Calculated properties

Compound	Symmetry	Case	Theory	Remark	Result
tetragonal lithium palladium hydride (LiPdH)	P4/mmm, no. 123	r2SCAN structure	HSE06 + Boltzmann transport with a constant mean free path	the same calculation in r2SCAN missed its lab check; a component's sign depends on the scattering that is assumed	ordinary Hall coefficient R_0 at 295 K in a weak field parallel to a (negative for electron-like carriers) -3.23 ×10⁻¹⁰ m³/C; ordinary weak-field Hall coefficient at 295 K with the field along the c axis (negative for electron-like carriers) 3.15 ×10⁻¹⁰ m³/C; 295 K ordinary Hall coeff. (low field, avg. over directions, − for electrons, + for holes) -1.10 ×10⁻¹⁰ m³/C
alpha-quartz O2Si	-	Na(i) center	r²SCAN	-	nearest-neighbour Na–O distance, charge state +1 2.18 Å; nearest-neighbour Na–O distance, charge state 0 2.15 Å